crystal	case	method	remark	result
amorphous GeSe	reaction Ge-Ge + HCl → Ge-Cl + H-Ge of one molecule with one Ge-Ge bond, at one 2.47 Å bond picked as typical, with the attacked Ge bonded to 2 Se and 2 Ge, and the leaving Ge to 2 Se and 2 Ge at angles of 91°, 102° and 151° to the bond	PBE0-D3(BJ) on r2SCAN+rVV10 geometries	barely checked against measurements; a learned potential made the glass; probably about 0.2 eV too low, to judge by coupled cluster on molecules; the highest of 2 saddles; a higher saddle may lie on the way	saddle-point energy (isolated molecule + pristine glass taken as zero) 1.68 eV; activation energy E<sub>a</sub> from the lowest-energy pre-reaction state at the bond 2.08 eV
silicon (100)-(2×1) with a single chlorine on each dimer atom	etch step (*O)2(*SiCl)SiCl + Cl(g) → (*O)2SiCl2 + *SiCl• (Cl• breaking the Si-Si dimer bond; O inserted in two of its back bonds), 1.18 nm² cell	HSE06-D3(BJ)//r2SCAN+rVV10 with a ωB97M-V cluster correction	r2SCAN+rVV10 missed its lab check on barriers; a lower path may exist; its electronic state is in doubt; semilocal DFT tends to lower or remove radicals' barriers; without the halogen atom's spin-orbit coupling	ΔE<sub>TS</sub> (relative to the separated reactants) 0.43 eV
β-Si<sub>3</sub>N<sub>4</sub>(0001) terminated with 6.0 OH and 6.0 NH groups per nm²	reaction O-H* + WF6 → O-WF5* + HF (first ligand exchange), 1.50 nm² cell	HSE06-D3(BJ)//r2SCAN+rVV10	r2SCAN+rVV10 missed its lab check on barriers; a lower path may exist	ΔE<sub>TS</sub> (vs. separated reactants) 0.60 eV; reverse barrier height measured from the adsorbed product state 0.94 eV
amorphous TiSi2O6	reaction Ti-O + NH3 → Ti-NH2 + H-O of one molecule with one Ti-O bond, at one 1.82 Å bond picked for a low transition state, with the attacked Ti bonded to 4 O, and the leaving O to 2 Ti at an angle of 131° to the bond	r2SCAN on r2SCAN+rVV10 geometries	barely checked against measurements; a learned potential made the glass; other bonds change too; probably about 0.2 eV too low, to judge by coupled cluster on molecules; the search is unsure in glasses with a metal; a higher saddle may lie on the way	saddle-point energy (isolated molecule + pristine glass taken as zero) 0.28 eV; activation energy E<sub>a</sub> from the lowest-energy pre-reaction state at the bond 1.01 eV
amorphous H<sub>12</sub>Si<sub>108</sub> (a-Si:H, 10 at.% H)	reaction Si-Si + H2S → Si-SH + H-Si of one molecule with one Si-Si bond, lowest found in a search over such bonds	PBE0-D3(BJ) on r2SCAN+rVV10 geometries	barely checked against measurements; a learned potential made the glass; some cells of the glass have a lower form; probably about 0.2 eV too low, to judge by coupled cluster on molecules	saddle-point energy (isolated molecule + pristine glass taken as zero) 0.21 eV